Calculated properties

With Boltzmann equation in r²SCAN, we obtain for La3Au3BiSb3 [R3m] (remark: without scattering by electrons; metallic, and in good metals electrons carry most of the heat; the lattice part leaves out scattering by electrons, so may be too high) a max/min LTC anisotropy at room temperature (DFT-r2SCAN + BTE) of 2.74, a lowest directional κL at room temperature (r2SCAN, phonon BTE) of 0.32 W m⁻¹ K⁻¹ and a directionally averaged lattice thermal conductivity κL at room temperature from the r2SCAN phonon BTE of 0.69 W m⁻¹ K⁻¹.
With Boltzmann equation in r²SCAN, we obtain for La3Ga2AlCr2O12 [I-42d] (remark: without scattering by spins) a max/min LTC anisotropy at room temperature (DFT-r2SCAN + BTE) of 1.04, a lattice thermal conductivity along the least conductive direction at room temperature (r2SCAN) of 8.40 W m⁻¹ K⁻¹ and a directionally averaged lattice thermal conductivity κL at room temperature from the r2SCAN phonon BTE of 8.53 W m⁻¹ K⁻¹.
Calculations on antiperovskite Sr3SbN [Pm-3m] with Boltzmann equation in r²SCAN+rVV10 yield a max/min LTC anisotropy at room temperature (DFT-r2SCAN + BTE) of 1.00, a lowest directional κL at room temperature (r2SCAN, phonon BTE) of 2.78 W m⁻¹ K⁻¹, a r2SCAN+vdW average phonon linewidth-to-frequency ratio at room temperature of 3.4 % and a directionally averaged lattice thermal conductivity κL at room temperature from the r2SCAN phonon BTE of 2.78 W m⁻¹ K⁻¹.
With Boltzmann equation in r²SCAN, we obtain for MgZn4S5 [P3m1] a max/min LTC anisotropy at room temperature (DFT-r2SCAN + BTE) of 1.76, a lowest directional κL at room temperature (r2SCAN, phonon BTE) of 13.04 W m⁻¹ K⁻¹, a mean phonon Γ/ω at room temperature (r2SCAN BTE) of 1.70 % and a r²SCAN-calculated mean κph at room temperature of 19.6 W m⁻¹ K⁻¹.
Calculations on manganese silicon nitride (MnSiN2) [Pna21] with Boltzmann equation in r²SCAN (remark: without scattering by spins) yield a max/min LTC anisotropy at room temperature (DFT-r2SCAN + BTE) of 1.09, a lowest directional κL at room temperature (r2SCAN, phonon BTE) of 41.12 W m⁻¹ K⁻¹ and a r²SCAN-calculated mean κph at room temperature of 43.2 W m⁻¹ K⁻¹.
Calculations on TiGe7O16 [Cmmm] with Boltzmann equation in r²SCAN yield a max/min LTC anisotropy at room temperature (DFT-r2SCAN + BTE) of 2.18, a lattice thermal conductivity along the least conductive direction at room temperature (r2SCAN) of 20.2 W m⁻¹ K⁻¹, a mean phonon Γ/ω at room temperature (r2SCAN BTE) of 1.20 % and a directionally averaged lattice thermal conductivity κL at room temperature from the r2SCAN phonon BTE of 28.71 W m⁻¹ K⁻¹.
Calculations on γ-manganese monosulfide with Boltzmann equation in r²SCAN (remark: without scattering by spins) yield a max/min LTC anisotropy at room temperature (DFT-r2SCAN + BTE) of 1.05, a lattice thermal conductivity along the least conductive direction at room temperature (r2SCAN) of 16.5 W m⁻¹ K⁻¹ and a directionally averaged lattice thermal conductivity κL at room temperature from the r2SCAN phonon BTE of 16.76 W m⁻¹ K⁻¹.
Calculations on Gd5Y3O12 [I212121] with Boltzmann equation in r²SCAN (remark: without scattering by spins) yield a max/min LTC anisotropy at room temperature (DFT-r2SCAN + BTE) of 1.04, a lattice thermal conductivity along the least conductive direction at room temperature (r2SCAN) of 9.50 W m⁻¹ K⁻¹ and a directionally averaged lattice thermal conductivity κL at room temperature from the r2SCAN phonon BTE of 9.76 W m⁻¹ K⁻¹.
Calculations on CrWO4 [P-1] with Boltzmann equation in r²SCAN (remark: without scattering by spins) yield a max/min LTC anisotropy at room temperature (DFT-r2SCAN + BTE) of 1.24, a lowest directional κL at room temperature (r2SCAN, phonon BTE) of 20.91 W m⁻¹ K⁻¹ and a r²SCAN-calculated mean κph at room temperature of 23.8 W m⁻¹ K⁻¹.
Calculations on rock-salt ZnO [Fm-3m] with Boltzmann equation in r²SCAN yield a max/min LTC anisotropy at room temperature (DFT-r2SCAN + BTE) of 1.00, a lowest directional κL at room temperature (r2SCAN, phonon BTE) of 10.27 W m⁻¹ K⁻¹, a mean relative phonon linewidth at room temperature (r2SCAN) of 6.2 % and a directionally averaged lattice thermal conductivity κL at room temperature from the r2SCAN phonon BTE of 10.27 W m⁻¹ K⁻¹. Experiment gives ZnO (P63mc) a thermal conductivity of 0.6 W/(cm K), or 60 W/(m K).
Calculations on ZnAlAsS [R3m] with Boltzmann equation in r²SCAN yield a max/min LTC anisotropy at room temperature (DFT-r2SCAN + BTE) of 1.00, a lowest directional κL at room temperature (r2SCAN, phonon BTE) of 17.53 W m⁻¹ K⁻¹, a mean relative phonon linewidth at room temperature (r2SCAN) of 1.0 % and a directionally averaged lattice thermal conductivity κL at room temperature from the r2SCAN phonon BTE of 17.55 W m⁻¹ K⁻¹.
Calculations on CdAlGe3Si3AsS [R3m] with Boltzmann equation in r²SCAN (remark: without scattering by electrons; metallic, and in good metals electrons carry most of the heat; the lattice part leaves out scattering by electrons, so may be too high) yield a max/min LTC anisotropy at room temperature (DFT-r2SCAN + BTE) of 3.49, a lowest directional κL at room temperature (r2SCAN, phonon BTE) of 6.52 W m⁻¹ K⁻¹ and a r²SCAN-calculated mean κph at room temperature of 17.3 W m⁻¹ K⁻¹.